DFT results

Formula & Symmetry & Theory & Largest atom-resolved magnetic moment [Bohr magnetons] & Saturation magnetization [T] & E(lowest non-FM order) − E(FM) [meV per magnetic atom] & experiment \\
\hline
CrF$_3$ & I4/mcm & r²SCAN+U & 2.39 & 0.00 & -37 & CrF3 (R-3c): ordered moment = 3 μB (for Cr, 4.2 K) \\